Computed values

Q: What does r2SCAN+rVV10 give for the reaction TiBr4 → TiBr4* (between the inhibitors) at a full inhibitor layer of butanethiol (bound by BuSH → C4H9S* + ½ H2; 5.7 per nm²), less one molecule per cell, on clean (0001) surface of ruthenium (1.57 nm² cell) (remark: not checked against measurements; the inhibitors move aside, over an unknown barrier; the top may be a constrained point on the way into the layer)?
A: The apparent activation energy relative to the separated reactants is 0.07 eV.

Task: estimate the rev-vdW-DF2//r2SCAN+rVV10 result for the reaction Ru(PhEt)(Et-chd) → Ru(PhEt)* + Et-chd* (Ru(PhEt)(Et-chd) = (1-ethyl-1,4-cyclohexadiene)(ethylbenzene)ruthenium) at a full inhibitor layer of 3-hexyne (bound by hexyne → C6H9* + ½ H2; 2.7 per nm²) on clean (111) surface of copper (1.48 nm² cell) (remark: not checked against measurements; a surface atom is drawn up, over an unknown barrier; from a constrained structure, not a true saddle).
Answer: apparent activation energy relative to the separated reactants 3.18 eV, activation energy E_a referenced to the adsorbed state 3.79 eV and transition-state energy difference between the inhibited and uninhibited surfaces (inhibited − uninhibited, each at its best site) 2.96 eV

Q: What does HSE06-D3(BJ)//r2SCAN+rVV10 give for the reaction HfCl4 → HfCl3* + Cl* at a full inhibitor layer of aniline (bound by aniline → aniline*; 3.3 per nm²), less one molecule per cell, on amorphous HfO₂ slab terminated by 6.7 F per nm² (1.19 nm² cell) (remark: not checked against measurements; a lower path may exist; one patch of a glass that a learned potential made; the slab has a lower form; the top may be a constrained point on the way into the layer; the top of the way in, as none of the reaction's own was located)?
A: The apparent activation energy relative to the separated reactants is -1.06 eV and the transition-state energy difference between the inhibited and uninhibited surfaces (inhibited − uninhibited, each at its best site) is 0.43 eV.

Task: estimate the rev-vdW-DF2//r2SCAN+rVV10 result for the reaction [C6H5N]H* + Mo(NtBu)2(NMe2)2 → [C6H5N]Mo(NtBu)2(NMe2)* + HNMe2 (Mo(NtBu)2(NMe2)2 = bis(tert-butylimido)bis(dimethylamido)molybdenum) at a full inhibitor layer of aniline (bound by aniline → C6H6N* + ½ H2; 2.7 per nm²), less one molecule per cell, on clean (110) surface of tungsten (1.48 nm² cell) (remark: not checked against measurements).
Answer: apparent activation energy relative to the separated reactants -0.21 eV, activation energy E_a referenced to the adsorbed state 0.82 eV, reaction energy from the separated reactants to the adsorbed products -0.69 eV and energy of the separated products relative to the separated reactants -1.36 eV

Q: What does r2SCAN+rVV10 give for the reaction [C5H4N]* + Mo(cht)(CO)3 → [C5H4N]Mo(cht)(CO)2* + CO (Mo(cht)(CO)3 = tricarbonyl(cycloheptatriene)molybdenum) at a full inhibitor layer of pyridine (bound by pyridine → C5H4N* + ½ H2; 4.5 per nm²), less one molecule per cell, on clean TiN(100) surface (1.78 nm² cell) (remark: not checked against measurements; a spectator ligand has slipped on or left its metal)?
A: The apparent activation energy relative to the separated reactants is 2.14 eV and the energy of the separated products relative to the separated reactants is 1.86 eV.

Task: estimate the rev-vdW-DF2//r2SCAN+rVV10 result for the reaction [C6H5O]* + MoO2Cl2 → Cl* + [C6H5O]MoO2Cl at a full inhibitor layer of phenol (bound by phenol + OH* → C6H5O* + H2O; 4.1 per nm²), less one molecule per cell, on a-SiO₂ with an OH site density of 4.1 sites/nm² (1.45 nm² cell) (remark: not checked against measurements; one patch of a glass that a learned potential made; the slab has a lower form).
Answer: apparent activation energy relative to the separated reactants 1.41 eV, activation energy E_a referenced to the adsorbed state 1.83 eV, reaction energy from the separated reactants to the adsorbed products 0.36 eV and energy of the separated products relative to the separated reactants 0.70 eV

Q: What does optB88-vdW//r2SCAN+rVV10 give for the reaction O-[C5H13O2Si]* + MoCl5 → O-MoCl4* + [C5H13O2Si]Cl at a full inhibitor layer of trimethoxy(propyl)silane (bound by Si(nPr)(OMe)3 + H* → SiC5H13O2* + CH4O; 2.0 per nm²), less one molecule per cell, on a-WO₃ with 4.1 OH/nm² (W native oxide model) (1.46 nm² cell) (remark: not checked against measurements; an unconfirmed saddle; one patch of a glass that a learned potential made)?
A: The apparent activation energy relative to the separated reactants is 0.36 eV and the activation energy E_a referenced to the adsorbed state is 1.47 eV.

Task: estimate the r2SCAN+rVV10 result for the reaction MoCl5 → MoCl4* + Cl* at a full inhibitor layer of benzoic acid (bound by PhCOOH + OH* → C7H5O2* + H2O; 4.5 per nm²) on amorphous Al2O3 with 7.2 OH per nm² (1.11 nm² cell) (remark: not checked against measurements; from a constrained structure, not a true saddle; one patch of a glass that a learned potential made; the slab has a lower form).
Answer: apparent activation energy relative to the separated reactants 4.04 eV, activation energy E_a referenced to the adsorbed state 4.57 eV and transition-state energy difference between the inhibited and uninhibited surfaces (inhibited − uninhibited, each at its best site) 5.80 eV